Calculated properties

LDA predicts that an InSn₅(010) slab [Cmmm] (21.6-Å-thick slab) (remark: doubtful: it includes the strain energy of another functional's geometry) has a specific surface energy of 0.7 J/m².
HSE gives a Ga₂PSb(110) slab [I-42d] (8.2-Å-thick slab) a specific surface energy of 0.6 J/m².